DFT results

- Mg$_{3}$Sc$_{2}$La$_{3}$ (Immm, orthorhombic): r2SCAN number of electrons in occupied 5d states per La atom 2.8, occupied La 5d band centre relative to E$_{F}$ -1.11 eV, number of electrons in occupied 4f states per La atom 0.1, occupied La 4f band centre relative to E$_{F}$ -0.60 eV, number of electrons in occupied 3d states per Sc atom 1.8, occupied Sc 3d band centre relative to E$_{F}$ -0.79 eV
- Sc2RuIn (P4/mmm): r2SCAN number of electrons in occupied 5p states per In atom 2.5, occupied In 5p band centre relative to E$_{F}$ -2.52 eV
- FeMg$_{14}$CaO$_{16}$ (Pmmm, orthorhombic): r2SCAN+U number of electrons in occupied 3d states per Fe atom 6.2, occupied Fe 3d band centre relative to the VBM -3.30 eV, number of electrons in occupied 2p states per O atom 5.5, occupied O 2p band centre relative to the VBM -4.06 eV
- C$_{6}$H$_{24}$B$_{2}$CrN$_{2}$ (C2/c, monoclinic): r2SCAN+rVV10 number of electrons in occupied 2p states per N atom 3.1, occupied N 2p band centre relative to the VBM -5.80 eV, number of electrons in occupied 1s states per H atom 0.8, occupied H 1s band centre relative to the VBM -5.52 eV, number of electrons in occupied 3d states per Cr atom 4.6, occupied Cr 3d band centre relative to the VBM -1.26 eV
- C$_{16}$H$_{13}$BrFN$_{3}$O$_{2}$S (P$\bar{1}$, triclinic): r2SCAN+rVV10 number of electrons in occupied 2p states per N atom 3.3, occupied N 2p band centre relative to the VBM -4.23 eV, number of electrons in occupied 3p states per S atom 1.5, occupied S 3p band centre relative to the VBM -7.51 eV, number of electrons in occupied 4p states per Br atom 5.1, occupied Br 4p band centre relative to the VBM -2.81 eV
- FeMoAs (Pnma, orthorhombic): r2SCAN number of electrons in occupied 4p states per As atom 3.6, occupied As 4p band centre relative to E$_{F}$ -5.47 eV
- AlGaCr$_{6}$ (Pm$\bar{3}$, cubic): r2SCAN number of electrons in occupied 3d states per Cr atom 5.0, occupied Cr 3d band centre relative to E$_{F}$ -2.52 eV, number of electrons in occupied 4s states per Ga atom 1.2, occupied Ga 4s band centre relative to E$_{F}$ -7.59 eV, number of electrons in occupied 4p states per Ga atom 2.7, occupied Ga 4p band centre relative to E$_{F}$ -3.42 eV
- C12H18 (R-3): r2SCAN+rVV10 number of electrons in occupied 2p states per C atom 3.2, occupied C 2p band centre relative to the VBM -5.11 eV, number of electrons in occupied 1s states per H atom 0.7, occupied H 1s band centre relative to the VBM -5.12 eV
- Pt$_{12}$CoFe$_{3}$ (P4/mmm, tetragonal): r2SCAN number of electrons in occupied 3d states per Fe atom 6.4, occupied Fe 3d band centre relative to E$_{F}$ -4.17 eV, number of electrons in occupied 3d states per Co atom 7.5, occupied Co 3d band centre relative to E$_{F}$ -2.88 eV, number of electrons in occupied 5d states per Pt atom 9.0, occupied Pt 5d band centre relative to E$_{F}$ -3.65 eV
- GaRuSc (P$\bar{6}$2m, hexagonal): r2SCAN number of electrons in occupied 3d states per Sc atom 1.8, occupied Sc 3d band centre relative to E$_{F}$ -1.93 eV, number of electrons in occupied 4d states per Ru atom 7.4, occupied Ru 4d band centre relative to E$_{F}$ -1.97 eV, number of electrons in occupied 4s states per Ga atom 1.2, occupied Ga 4s band centre relative to E$_{F}$ -6.85 eV
- BiCdSb (P$\bar{1}$, triclinic): r2SCAN+rVV10 number of electrons in occupied 4d states per Cd atom 10, occupied Cd 4d band centre relative to E$_{F}$ -9.17 eV, number of electrons in occupied 6s states per Bi atom 1.9, occupied Bi 6s band centre relative to E$_{F}$ -10.97 eV, number of electrons in occupied 6p states per Bi atom 3.3, occupied Bi 6p band centre relative to E$_{F}$ -2.79 eV
- CuLa$_{2}$SiN (P2$_{1}$/m, monoclinic): r2SCAN number of electrons in occupied 3p states per Si atom 3.3, occupied Si 3p band centre relative to E$_{F}$ -1.78 eV, number of electrons in occupied 2p states per N atom 4.0, occupied N 2p band centre relative to E$_{F}$ -3.18 eV
- NaMnAsO$_{7}$C (P2$_{1}$, monoclinic): r2SCAN+U number of electrons in occupied 4p states per As atom 1.2, occupied As 4p band centre relative to the VBM -4.80 eV, number of electrons in occupied 2p states per O atom 4.8, occupied O 2p band centre relative to the VBM -2.56 eV
- Rb2CaPbCl6 (P2_1/c, No. 14): r2SCAN+rVV10 number of electrons in occupied 4p states per Rb atom 6.0, occupied Rb 4p band centre relative to the VBM -8.86 eV, number of electrons in occupied 6s states per Pb atom 2.0, occupied Pb 6s band centre relative to the VBM -5.55 eV, number of electrons in occupied 6p states per Pb atom 1.2, number of electrons in occupied 3p states per Cl atom 5.7
- PuMnTl$_{2}$Cl$_{8}$ (P$\bar{1}$, triclinic): r2SCAN+U number of electrons in occupied 5f states per Pu atom 4.8, occupied Pu 5f band centre relative to the VBM -2.47 eV, number of electrons in occupied 3p states per Cl atom 5.4, occupied Cl 3p band centre relative to the VBM -2.33 eV
- Sn$_{2}$IrRuSr (P4/nmm, tetragonal): r2SCAN number of electrons in occupied 4d states per Ru atom 7.7, occupied Ru 4d band centre relative to E$_{F}$ -1.45 eV, number of electrons in occupied 5d states per Ir atom 8.3, occupied Ir 5d band centre relative to E$_{F}$ -2.44 eV, number of electrons in occupied 5s states per Sn atom 1.4, occupied Sn 5s band centre relative to E$_{F}$ -7.74 eV
- V$_{4}$SnO$_{12}$ (C2, monoclinic): r2SCAN number of electrons in occupied 5s states per Sn atom 0.5, occupied Sn 5s band centre relative to the VBM -6.46 eV, number of electrons in occupied 5p states per Sn atom 0.8, occupied Sn 5p band centre relative to the VBM -4.16 eV, number of electrons in occupied 3d states per V atom 2.9, occupied V 3d band centre relative to the VBM -3.11 eV
- NbTa$_{3}$Ti$_{2}$ (P2$_{1}$/m, monoclinic): r2SCAN number of electrons in occupied 3d states per Ti atom 2.8, occupied Ti 3d band centre relative to E$_{F}$ -1.23 eV, number of electrons in occupied 5d states per Ta atom 4.1, occupied Ta 5d band centre relative to E$_{F}$ -1.67 eV, number of electrons in occupied 4d states per Nb atom 4.4, occupied Nb 4d band centre relative to E$_{F}$ -1.61 eV
- Sc4RhGa12 (Im-3m): r2SCAN number of electrons in occupied 4p states per Ga atom 2.1, occupied Ga 4p band centre relative to E$_{F}$ -3.72 eV
- LiCm(CN$_{2}$)$_{2}$ (P2$_{1}$/m, monoclinic): r2SCAN number of electrons in occupied 6d states per curium atom 1.3, mean energy of filled Cm 6d states referenced to the top of the valence band -4.05 eV, number of electrons in occupied 5f states per curium atom 7.1, mean energy of filled Cm 5f states referenced to the top of the valence band -1.65 eV, number of electrons in occupied 2p states per C atom 1.9, occupied C 2p band centre relative to the VBM -4.93 eV
- La4Zn3Al (R-3m): r2SCAN number of electrons in occupied 3p states per Al atom 2.1, occupied Al 3p band centre relative to E$_{F}$ -1.33 eV
- InY$_{3}$N (Pm$\bar{3}$m, cubic): r2SCAN number of electrons in occupied 4d states per Y atom 1.9, occupied Y 4d band centre relative to E$_{F}$ -2.36 eV, number of electrons in occupied 5s states per In atom 1.1, occupied In 5s band centre relative to E$_{F}$ -6.07 eV, number of electrons in occupied 5p states per In atom 2.6, occupied In 5p band centre relative to E$_{F}$ -1.89 eV
- VMnRh2 (P4/mmm): r2SCAN number of electrons in occupied 3d states per V atom 3.8, occupied V 3d band centre relative to E$_{F}$ -2.06 eV, number of electrons in occupied 3d states per Mn atom 5.5, occupied Mn 3d band centre relative to E$_{F}$ -2.83 eV, number of electrons in occupied 4d states per Rh atom 8.3, occupied Rh 4d band centre relative to E$_{F}$ -2.92 eV
- niobium(II) sulfide (NbS) (Cm, monoclinic): r2SCAN number of electrons in occupied 4d states per Nb atom 4.3, occupied Nb 4d band centre relative to E$_{F}$ -2.78 eV, number of electrons in occupied 3p states per S atom 4.3, occupied S 3p band centre relative to E$_{F}$ -5.13 eV
- Y$_{5}$GeTe$_{5}$ (C2/m, monoclinic): r2SCAN+rVV10 number of electrons in occupied 4d states per Y atom 2.0, number of electrons in occupied 4s states per Ge atom 1.4, occupied Ge 4s band centre relative to E$_{F}$ -8.41 eV, number of electrons in occupied 4p states per Ge atom 3.3, occupied Ge 4p band centre relative to E$_{F}$ -1.95 eV, number of electrons in occupied 5s states per Te atom 1.7
- Ga$_{2}$Sr$_{2}$O$_{5}$ (Pbca, orthorhombic): r2SCAN number of electrons in occupied 4s states per Ga atom 0.5, occupied Ga 4s band centre relative to the VBM -4.89 eV, number of electrons in occupied 4p states per Ga atom 0.8, occupied Ga 4p band centre relative to the VBM -2.67 eV, number of electrons in occupied 2p states per O atom 5.1, occupied O 2p band centre relative to the VBM -1.45 eV
- PtHgBr$_{5}$ (C2/c, monoclinic): r2SCAN+rVV10 number of electrons in occupied 5d states per Hg atom 10, occupied Hg 5d band centre relative to E$_{F}$ -6.70 eV, number of electrons in occupied 5d states per Pt atom 8.5, occupied Pt 5d band centre relative to E$_{F}$ -3.55 eV, number of electrons in occupied 4p states per Br atom 5.3, occupied Br 4p band centre relative to E$_{F}$ -2.99 eV
- Ga$_{2}$Zn$_{2}$ScTh (P$\bar{3}$m1, trigonal): r2SCAN number of electrons in occupied 6d states per Th atom 3.2, occupied Th 6d band centre relative to E$_{F}$ -2.06 eV, number of electrons in occupied 5f states per Th atom 0.4, occupied Th 5f band centre relative to E$_{F}$ -1.58 eV, number of electrons in occupied 3d states per Sc atom 2.0, occupied Sc 3d band centre relative to E$_{F}$ -1.94 eV
- Ni$_{6}$AsTe$_{2}$ (I4mm, tetragonal): r2SCAN number of electrons in occupied 3d states per Ni atom 8.9, occupied Ni 3d band centre relative to E$_{F}$ -1.97 eV, number of electrons in occupied 4s states per As atom 1.6, occupied As 4s band centre relative to E$_{F}$ -12.89 eV, number of electrons in occupied 4p states per As atom 3.8, occupied As 4p band centre relative to E$_{F}$ -5.73 eV
- ScZr2InN (P4/mmm): r2SCAN number of electrons in occupied 5p states per In atom 2.6, occupied In 5p band centre relative to E$_{F}$ -2.60 eV, number of electrons in occupied 2p states per N atom 4.1, occupied N 2p band centre relative to E$_{F}$ -5.05 eV
- GaIn$_{2}$Pt$_{2}$PdZr$_{3}$ (Amm2, orthorhombic): r2SCAN number of electrons in occupied 5s states per In atom 1.1, occupied In 5s band centre relative to E$_{F}$ -6.58 eV, number of electrons in occupied 5p states per In atom 2.4, occupied In 5p band centre relative to E$_{F}$ -3.17 eV, number of electrons in occupied 4s states per Ga atom 1.1, occupied Ga 4s band centre relative to E$_{F}$ -7.35 eV
- V$_{2}$CrSe$_{6}$ (C2/m, monoclinic): r2SCAN+rVV10 number of electrons in occupied 3d states per Cr atom 4.9, occupied Cr 3d band centre relative to E$_{F}$ -2.09 eV, number of electrons in occupied 3d states per V atom 3.8, occupied V 3d band centre relative to E$_{F}$ -2.29 eV, number of electrons in occupied 4p states per Se atom 4.4, occupied Se 4p band centre relative to E$_{F}$ -2.94 eV